First-principles data

copper(II) titanate (P1̄, No. 2) was studied in HSE06, on the structure from r2SCAN+U, where its electronic part of the relative permittivity (ε_el) equals 5.21.
Within r2SCAN+rVV10, BaCu2GeTe4 (Ama2) is found to have a mean atomic volume of 30 A^3/atom.
Within PBEsol, with HSE06's band energies, ordered Ga₁.₅Al₀.₅O₃ (R3, No. 146) (carriers: electrons) is found to have an electron mobility μ_e along the most favorable axis, from full electron–phonon matrix elements of 340 cm²/Vs, an ab-plane electron mobility μ_e for tetragonal, trigonal or hexagonal symmetry of 340 cm²/Vs, an electron mobility along [001] (tetragonal) or [0001] (trigonal or hexagonal) of 300 cm²/Vs, an electron weighted mobility μ_w (mobility × DOS mass^(3/2)) of 54 cm²/Vs, an electron transport relaxation time τ_e of 57 fs and a magnitude of the Seebeck coefficient at an electron concentration of 10¹⁸ cm⁻³ in that model of 290 uV/K.
2H-germanium carbide was studied in r²SCAN, where its B_0 equals 190 GPa.
Within HSE06, GdAu₃O₆ (Pmmn, No. 59) is found to have a computed min. direct gap of 2.85 eV, a computed band gap including spin-orbit coupling of 2.69 eV, a mass density of 9.68 g cm⁻³ and an energy above the convex hull of competing phases of 0 meV atom⁻¹.
BiTiTaO₆ (Pna2₁, No. 33) was studied in r2SCANh (remark: without LO-TO splitting), where its ω_max(Γ) equals 880 1/cm.
Within r²SCAN, Zr₅Ni₄P₄ (I4/m, No. 87) is found to have a r2SCAN London penetration depth λ_L in the clean limit, including any SOC correction of 80 nm, a coherence length ξ of the defect-free superconductor of 2476 nm, an electron–phonon coupling constant times mean square phonon energy (r2SCAN, including any spin–orbit correction) of 238 meV² and an Allen-Dynes logarithmic average frequency ω_ln (r2SCAN, any SOC correction included) of 22.9 meV.
FeCrF₆ (R3̄, No. 148) was studied in r2SCAN+U, where its mean atomic volume equals 12 A^3/atom.
Within Boltzmann equation in the hybrid HSE06, ScAl₃O₆ (Cm, No. 8) (temperature: 300, grain: 20) is found to have a direction-averaged lattice thermal conductivity κ_lat at 300 K from the HSE06 phonon BTE of 17.09 W m⁻¹ K⁻¹, a smallest principal value of the HSE06 BTE lattice thermal conductivity tensor at 300 K of 11.81 W m⁻¹ K⁻¹, a max/min LTC anisotropy at 300 K (DFT-HSE06 + BTE) of 1.97, an average phonon broadening relative to mode frequency at 300 K from the BTE with the HSE06 hybrid functional of 1.19 %, a coherence (tunnelling) conductivity normalised to total κ_L at 300 K (HSE06 + BTE) of 2.54 % and a κ_l,avg (HSE06, T = 300 K, grain size 20 nm) of 6.8 W m⁻¹ K⁻¹.
Tc2N (P63/mmc) was studied in r²SCAN, where its mean atomic volume equals 11 A^3/atom.
Within r2SCAN, Reuss's bound at 300 K, chalcopyrite magnesium silicon arsenide (I4̄2d, No. 122) is found to have a Reuss bulk modulus K_R at 300 K (r2SCAN) of 63.4 GPa.
Within r²SCAN, disilicon trioxide (R3̄c, No. 167) (gap: HSE06, wavelength: 589, thickness: 500) is found to have a computed Kane parameter E_p for the transition across the lowest direct bandgap of 3.97 eV.
Within MPB, on r2SCAN+rVV10 with the gap of HSE06, B₆As₂P (Fddd, No. 70) is found to have a shortest wavelength with anomalous dispersion in a waveguide of 840 nm.
Li₂CuVS₄ (P222, No. 16) was studied in Boltzmann equation in r2SCAN, where its off-diagonal fraction κ_OD/κ_L at 300 K (BTE, r2SCAN) equals 3.44 %, its κ_L,max/κ_L,min (r2SCAN, 300 K) equals 4.8, its lattice thermal conductivity along the least conductive direction at 300 K (r2SCAN) equals 1.99 W m⁻¹ K⁻¹, its r2SCAN average phonon linewidth-to-frequency ratio at 300 K equals 2.6 % and its isotropic average of the lattice thermal conductivity tensor at 300 K (Boltzmann transport, r2SCAN meta-GGA) equals 4.53 W m⁻¹ K⁻¹.
Within r²SCAN, Zn₃Ru₈Te₁₉ (Pmn2₁, No. 31) is found to have a B_0 of 95 GPa.
Within r²SCAN, Sc8Tc4Cu3Au (Pm-3m) is found to have a mean atomic volume of 17 A^3/atom.
Within r²SCAN, Cs₂HgSiTe₄ (I4̄2m, No. 121) is found to have a r2SCAN electronic dielectric constant of 6.20.
Within HSE06, ordered W₀.₅Mo₀.₅O₃ (Pc, No. 7) is found to have a computed min. direct gap of 3.07 eV.
Within HSE06, LiCuTe (F-43m) is found to have a computed min. direct gap of 2.09 eV.
ordered Cd₀.₅Zn₀.₅As₂ (F222, No. 22) was studied in r2SCAN with independent particles and HSE06's gap, at long wavelengths, where its long-wavelength birefringence in the independent-particle approximation equals 0.097 and its static refractive index in the independent-particle approximation equals 3.60.
Within r²SCAN, a (103)-oriented zinc gallium telluride surface (I4̄2m, No. 121) is found to have a valence band maximum below the vacuum level of 5.6 eV.
Within HSEsol, SrTiO3 (R-3c) is found to have a net magnetization of 0.0 μ_B/atom.
Within B3LYP, BeB2O4 (R-3) is found to have a net magnetization of 0.0 μ_B/atom.
CaGa₃N₃ (R3m, No. 160) was studied in HSE06 with spin-orbit coupling where it matters, at 300 K, where its density of states effective mass of holes calculated with the HSE06 hybrid functional equals 1.06 m0.
Within r²SCAN, orthorhombic MgGeN2 (Pna21) is found to have a maximum electromechanical coupling coefficient k_t² of 6.1 %, a maximum longitudinal piezoelectric strain coefficient of 6.1 pC/N, a piezoelectric coefficient e_33 along the direction of its maximum of 1.25 C m⁻², a largest transverse piezoelectric stress coefficient e31,f of a film clamped in plane of 1.09 C m⁻², a g_33,max of 64.5 mV m/N and a largest ratio of the squared effective piezoelectric coefficient e31,f to the absolute permittivity of 13.4 GPa.
RbRhS₂ (R3̄m, No. 166) was studied in r2SCAN+rVV10, where its shear modulus of elasticity equals 41 GPa and its elastic modulus equals 104 GPa.
Within anisotropic Eliashberg theory in r2SCAN, YScSe₂ (R3m, No. 160) is found to have a r2SCAN superconducting critical temperature from the anisotropic Eliashberg equations with any spin–orbit coupling (SOC) correction applied of 0.0 K.
indium tellurate (P4₂/mnm, No. 136) (temperature: 300) was studied in r²SCAN, where its maximum directional lattice thermal conductivity at 300 K from the Boltzmann transport equation with r2SCAN equals 20.99 W m⁻¹ K⁻¹, its average lattice thermal conductivity κ_L at 300 K without isotope scattering (Boltzmann transport equation, r2SCAN) equals 20.06 W m⁻¹ K⁻¹, its r2SCAN BTE 4ph share of heat-carrying phonon scattering at T = 300 K equals 5.4 %, its phonon mean free path at 50% cumulative lattice thermal conductivity at 300 K (BTE, r2SCAN) equals 74.8 nm, its lattice contribution to the thermal conductivity along a at 300 K (Boltzmann transport, r2SCAN functional) equals 19.39 W m⁻¹ K⁻¹ and its BTE-calculated b-direction phonon thermal conductivity κ_ph at 300 K in r2SCAN equals 19.39 W m⁻¹ K⁻¹.
Within r2SCAN+rVV10, ZnIn₃AsS₄ (P1, No. 1) is found to have a mass density of 4.52 g cm⁻³, an energy above the convex hull of competing phases of 43 meV atom⁻¹ and an E_coh of 3.47 eV per atom.
Within r²SCAN, CaPt₃Si (P4mm, No. 99) is found to have an intrinsic resistivity at 300 K of 8 uOhm cm.
Within r2SCAN+DMFT at 600 K with no U on the anions, YMoO₃ (Pnma, No. 62) (double counting: following, bands: r2scan, kelvin: 600, wavelength: 633) is found to have a 633 nm optical reflectivity within DMFT of 18 %, an optical absorption coefficient α at λ = 633 nm (DMFT) of 15.3 per μm, a photon energy at which an insulator's DMFT absorption coefficient reaches 5 μm⁻¹ of 1.2 eV and a DMFT-calculated solar absorptivity at a film thickness of 200 nm of 69 %.
Within r²SCAN, SrAlSn (P3m1, No. 156) is found to have a computed E_gap of 0.0 eV.